{"compound": "ordered Sc0.5Ga0.5N(010) slab", "space_group": "Cm, #8", "system": "6.7-Å-thick slab", "method": "HISS", "electron affinity [eV]": 1.95}
{"compound": "PbBaCl4(101) slab", "space_group": "P4/mmm, #123", "system": "16.3-Å-thick slab", "method": "optB88-vdW", "electron affinity [eV]": 3.75}
{"compound": "FeSbSe(010) slab", "space_group": "P2_1/c, #14", "system": "12.1-Å-thick slab", "method": "r2SCAN+rVV10", "electron affinity [eV]": 4.64}
{"compound": "ordered GaTe0.5S0.5", "space_group": "P-3m1, #164", "system": "ultrathin sheet, 2-layer", "method": "HSE06+D3", "electron affinity [eV]": 4.16}
{"compound": "SrMg2CrN4", "space_group": "Pmn21", "system": "(010) surface, 11.2 Å film", "method": "DFT (r2SCAN)", "electron affinity [eV]": 2.65}
{"compound": "MgZnO2", "space_group": "Pmma", "system": "(100) surface, 10.6 Å film", "method": "DFT-PBEsol", "electron affinity [eV]": 2.89}
{"compound": "Sn3ZnO4", "system": "ultrathin sheet", "method": "HSEsol", "remark": "doubtful", "electron affinity [eV]": 2.22}
{"compound": "SnPo(110) slab", "space_group": "F-43m, #216", "system": "7.6-Å-thick slab", "method": "DFT-PBEsol", "electron affinity [eV]": 4.05}
{"compound": "Zn2AgBO4(100) slab", "space_group": "I-42m, #121", "system": "4.7-Å-thick slab", "method": "HSE03", "electron affinity [eV]": 4.74}
{"compound": "GaAl3P2Sb2", "space_group": "Cm", "system": "(010) surface, 6.2 Å film", "method": "HISS", "electron affinity [eV]": 4.84}
{"compound": "Y4LaAs5(100) slab", "space_group": "C2/m, #12", "system": "11.9-Å-thick slab", "method": "hybrid DFT (HSE06)", "remark": "doubtful: this k-mesh is coarse for a metal", "electron affinity [eV]": 3.81}
{"compound": "BiAgBaTe3(010) slab", "space_group": "P2_1/m, #11", "system": "9.0-Å-thick slab", "method": "DFT-PBEsol", "electron affinity [eV]": 3.58}
{"compound": "CdPb2O2I2", "system": "ultrathin sheet", "method": "hybrid DFT (HSE06)", "electron affinity [eV]": 2.78}
{"compound": "PbMg2S3(11-20) slab", "space_group": "P-3m1, #164", "system": "9.5-Å-thick slab", "method": "HISS", "electron affinity [eV]": 3.35}
{"compound": "SnGe5(001) slab", "space_group": "P2_1/m, #11", "system": "10.1-Å-thick slab passivated with hydrogen", "method": "r2SCAN+rVV10", "electron affinity [eV]": 4.28}
{"compound": "Sn2CdBeAs4(100) slab", "space_group": "I-4, #82", "system": "14.5-Å-thick slab", "method": "DFT-PBEsol", "electron affinity [eV]": 4.03}
{"compound": "Pb3SnS4", "space_group": "P21/m", "system": "(010) surface, 4.1 Å film", "method": "DFT-PBEsol", "electron affinity [eV]": 3.20}
{"compound": "Rb2KRhF6", "space_group": "Fm-3m", "system": "(110) surface, 9.4 Å film", "method": "HISS", "electron affinity [eV]": 1.67}
{"compound": "BaRbBr3(100) slab", "space_group": "Pmmn, #59", "system": "7.3-Å-thick slab", "method": "HSE12s", "electron affinity [eV]": 1.40}
{"compound": "Hg2CdSeTe2(100) slab", "space_group": "Cmc2_1, #36", "system": "6.7-Å-thick slab", "method": "DFT (r2SCAN)", "electron affinity [eV]": 4.03}
{"compound": "ZnCdMg2Se4(010) slab", "space_group": "Cm, #8", "system": "10.4-Å-thick slab", "method": "DFT (r2SCAN)", "electron affinity [eV]": 3.61}
{"compound": "ordered Cs0.6Rb0.4I(100) slab", "space_group": "C2/m, #12", "system": "22.9-Å-thick slab", "method": "DFT (LDA)", "electron affinity [eV]": 2.19}
{"compound": "MnTa2F12", "space_group": "P-1", "system": "sheet, 1 layer", "method": "SOGGA", "electron affinity [eV]": 4.14}
{"compound": "wurtzite AlAs(11-20) slab", "system": "18.0-Å-thick slab", "experiment": "AlAs (F-43m): electron affinity 3.5 eV (approximate value)", "method": "DFT (LDA)", "electron affinity [eV]": 4.07}